First-principles data

otherwise H-covered Si(110), band of the Ge-H stretch of GeH3 bonded to Ge (mixed with the Si-H stretch of SiH bonded to three Si; 2 modes per cell) at the reacting site after the step Ge2H6(g) → GeH3* + GeH3* (at two bonded surface atoms (bare Ge and bare Ge)), 1.3 nm² cell | r2SCAN+rVV10 (remark: the product may have lower forms) | intensity-weighted average harmonic wavenumber 2158 cm⁻¹ | ν_anh (Morse estimate) 2080 cm⁻¹ | harmonic vibrational frequency upon H-to-D isotopic substitution 1540 cm⁻¹
InGaZnO₄ (P2/m, monoclinic), vanadium dopant on a Ga site, Ga/Zn order: rows, defect charge: 0, spin S: 1, approx. point group: Cs | PBEsol on HSE06 geometries | sum of Ga atomic spin populations 0.04 electrons | sum of In atomic spin populations 0.04 electrons | sum of O atomic spin populations 0.23 electrons | sum of V atomic spin populations 1.65 electrons | sum of Zn atomic spin populations 0.04 electrons
non-crystalline In₂O₃, In atom (bonded to 4 O; to 5 O without the defect; 3.07 Å from the defect) at interstitial H (charge -1; as a hydroxyl; nearest metals In at 2.5 Å, In at 2.7 Å, In at 2.9 Å, In at 2.9 Å and In at 3.1 Å) | r²SCAN (remark: such values missed their lab check, which had only other elements; a learned potential made the glass; the structure isn't a minimum in HSE06; it may ionize in a larger cell; metals trap two of the electrons, and in HSE06 such forms are almost never as stable as charge +1) | ¹¹⁵In quadrupolar coupling constant C_Q -243 MHz | η (EFG) 0.56
beta-Si₃N₄, point defect Sc_Si, charge 0, spin 1/2, about Cs symmetry, nucleus: N with 3 Si at 1.75 to 1.77 Å, 2.83 Å from the atom with the most spin, mean of 2 alike | HSE06 | a_iso(¹⁴N) 7.63 MHz | ¹⁴N anisotropic hyperfine constant b (A∥ = a + 2b) 6.03 MHz | CQ(¹⁴N) -1.25 MHz | quadrupole asymmetry parameter 0.03 | Voronoi spin population of the atom 0.106 electrons | s-orbital spin population in the atom's PAW sphere 0.004 electrons